bare tetragonal SrTiO3(001), TiO2-ended, ordered monolayer of the thiol C18H38S (R-SH → RS* + H*, R = octadecyl, H* on a surface anion), 3-molecule cell, 4.95 molecules/nm² by optB88-vdW on rev-vdW-DF2 geometries (remark: not checked against measurements; protons moved, so the layer isn't quite the equation's product) => reaction energy per molecule (from the uncoated surface and the gas, negative if favourable) -3.24 eV
uncoated GaN(10-10) substrate, ordered monolayer of the carboxylic acid C12H24O2 (R-COOH → RCOO* + H*, R = undecyl, H* on a surface anion), 2-molecule cell, 2.43 molecules/nm² by optB88-vdW on rev-vdW-DF2 geometries (remark: not checked against measurements) => reaction energy per molecule (from the uncoated surface and the gas, negative if favourable) -4.64 eV
(-111) face of bare monoclinic ZrO2, ordered monolayer of the phosphonic acid C11H26NO3P (R-PO(OH)2 → RPO3H* + H*, R = 11-aminoundecyl, H* on a surface anion), 1-molecule cell, 2.25 molecules/nm² by r²SCAN+rVV10 on rev-vdW-DF2 geometries (remark: not checked against measurements; protons moved, so the layer isn't quite the equation's product) => reaction energy per molecule (from the uncoated surface and the gas, negative if favourable) -4.60 eV